Calculated properties

| compound | symmetry | method | compression modulus [GPa] | measured |
|---|---|---|---|---|
| wurtzite GaSb | P63mc | RPBE | 42 | GaSb (zincblende, F-43m): bulk modulus = 57 GPa |
| monoclinic Cu7 Na1 O4 | C2/m, #12 | GGA-PBEsol | 98 | - |
| orthorhombic Al1 Ga1 Sb2 | Pmc21, #26 | MACE-MPA-0 (machine-learned potential) | 51 | - |
| B6AsSb5 | P3m1 | SevenNet-0 (machine-learned potential) | 119 | - |